Simulation summary

CuCdAsSe4 (space group I-4) by r²SCAN with spin-orbit coupling → r2SCAN overall share of conduction-band-edge spins along a single axis 50 %, valley splitting Δv of the valence band edge at the r²SCAN level 0.000 meV